Computed values

RPBE predicts that Sn2AsTe in No. 10 (remark: on (001)) has a potential of zero charge (RPBE) of 0.08 V and a RPBE electric double-layer capacitance of 14.1 μF/cm².
r²SCAN+rVV10 predicts that KS9 in No. 15 has a ΔE_f of -0.23 eV atom⁻¹.
DFT-r2SCAN gives Be2HfN2 in No. 194 a calculated direct band gap of 2.01 eV.
r²SCAN+U+rVV10 predicts that CuCrO4 in No. 2 has a mean atomic volume of 12.2 Å³ per atom.
r²SCAN+rVV10 gives BiCuI4 in No. 91 a mean atomic volume of 37.1 Å³ per atom.
DFT-PBEsol gives Zr5In4 in I4/mmm a bulk elastic modulus of 101 GPa.
HSEsol gives Mg5Cd24SiSe30 in C2 a ΔE_f of -0.80 eV atom⁻¹.
DFT-r2SCAN gives the (13-1) surface of WNiPt in No. 15 (no spin) a work function Φ of 5.13 eV.
r²SCAN+U predicts that MoB2O6 in No. 31 has a modulus of rigidity of 27 GPa and a Young's modulus of 62 GPa.
DFT-PBEsol gives the (001) surface of Ti2ReBe in No. 51 an E_surf of 2.14 J/m^2.
DFT-HSE06 gives WN2 in No. 187 a calculated direct band gap of 1.99 eV.
DFT-r2SCAN predicts that graphitic ZnO has a bulk elastic modulus of 155 GPa. In experiments on ZnO (wurtzite, P63mc), the bulk modulus is 143 GPa.